monoclinic WTa2S5Se (space group Cm, #8)
functional: PET-MAD-S 1.6 (machine-learned potential)
remark: doubtful: it includes the strain energy of another functional's geometry
formation energy per atom: -1.09 eV per atom

trigonal TiBaAs2O8 (space group P-3, #147), Cl_O defect (4-fold site), substituted fraction x = 1/24
functional: MN15-L
total spin magnetic moment of the cell: 1 μ_B
maximum spin magnetic moment on a single atom: 0.306 μ_B

monoclinic ordered Sr4Te0.5Se2.5 (space group C2/m, #12)
functional: r²SCAN
formation energy per atom: -1.94 eV per atom

Y3ScAg2 (space group P4/mmm), (101) surface, 13.6 Å film
functional: PBEsol
E_surf: 1.26 J/m^2

(10-10) layered MoLiO2 surface (space group R-3m, #166), film thickness 8.0 Å
functional: HSE12s
remark: doubtful: the run may have ended in a false, metastable or unconverged electronic or spin state
calculated band gap: 0.00 eV

Cr4SnS8 (space group F-43m), (001) surface, 5.0 Å film
functional: r²SCAN
maximum spin magnetic moment on a single atom: 2.897 μ_B

cubic TaHfBa2O6 (space group Fm-3m, #225), Cs_Ba defect, substituted fraction x = 1/8
functional: PBEsol
energy of substitution: 1.43 eV

Na3TaS4 (space group I-42m), (100) surface, 15.4 Å film
functional: HISS
remark: doubtful: it includes the strain energy of another functional's geometry
E_surf: 0.38 J/m^2

Hf4Sb2AsP (space group P-3m1), (11-20) surface, 5.7 Å film
functional: r²SCAN
E_surf: 1.51 J/m^2

monoclinic Hg2AsCl2 (space group C2/m, #12), neutral Hg_Cl defect (site 2 of 3), 40-atom supercell, elemental reference states
functional: r2SCAN+D3(BJ)-ATM
defect formation enthalpy ΔHf: 2.24 eV

FeRhNi6 (space group P-6m2), neutral Rh-on-Ni antisite (site 2 of 2), 24-atom cell
functional: HSE06
remark: doubtful: the cells may be in different spin or electronic states, so their differences needn't come from the stated change
near-Fermi-level density of states (DOS, window half-width ≈ 0.4 eV): 0.256 states/eV per atom
electron spin polarization in an energy window around EF: -12.49 %
total spin magnetic moment of the cell: 28.58 μ_B

Au2AgAl (space group P4/mmm), neutral Al-on-Au antisite, 32-atom cell, from the pure elements
functional: r²SCAN
defect formation enthalpy ΔHf: 0.45 eV